Computed values

tetragonal Ag-Sn compound AgSn (space group I41/amd, #141)
functional: PET-OMat-S (machine-learned potential)
volume per atom: 22.3 A^3/atom

orthorhombic Ta-Rh compound TaRh2 (space group Cmmm, #65), +1.6% (001) biaxial strain
functional: DFT-HSE06
volume per atom: 15.0 A^3/atom

cubic Sc-Au compound ScAu5 (space group F-43m, #216)
functional: HSEsol
volume per atom: 18.2 A^3/atom

tetragonal Ni-Au compound NiAu3 (space group P4/mmm, #123), -3% (001) biaxial strain
functional: r2SCAN+rVV10
volume per atom: 15.4 A^3/atom

Rb2SeI6 (space group Fm-3m)
functional: PET-MAD-S 1.6 (machine-learned potential)
volume per atom: 41.8 A^3/atom

tetragonal Sc-Au compound ScAu4 (space group I4/m, #87)
functional: BEEF-vdW
volume per atom: 18.6 A^3/atom

monoclinic Ca6SeTe3S2 (space group C2, #5)
functional: DFT-r2SCAN
volume per atom: 28.2 A^3/atom

Ba2SrW2O9 (space group R-3m)
functional: DFT-PBEsol
volume per atom: 13.5 A^3/atom